Computed values

compound	space group	method	remark	formation energy [eV/atom]
Y2ScCu	P4mm	HSE06 hybrid DFT	-	-0.08
Ti2HgI2Br2	C2/m	DFT-LDA	-	-1.10
Ti3Si	Pm-3m	HSE06 hybrid DFT	doubtful: it includes the strain energy of another functional's geometry	-0.44
TiPtCu	P-6m2	BLYP	-	-0.51
Mg2PtCu	Fm-3m	HSE06 hybrid DFT	doubtful: it includes the strain energy of another functional's geometry	-0.59
ZrGe2S2Se4	C2	r2SCAN+rVV10	doubtful: it relaxed to a cell whose proportions differ from the given one's by over 8%	-0.62
RuRh3Pt4	P4/mmm	HSE06 hybrid DFT	-	0.08
YCo2Ag	P4/mmm	HSE06 hybrid DFT	doubtful: it includes the strain energy of another functional's geometry	0.12
Sr3AsBr3	Pm-3m	SG4	-	-1.83
V2Rh	Fd-3m	r2SCAN meta-GGA	-	-0.21
Be2PbZnTe4	P3m1	r2SCAN meta-GGA	-	-0.36
MgZn2Cl6	C2/m	rVV10	-	-1.55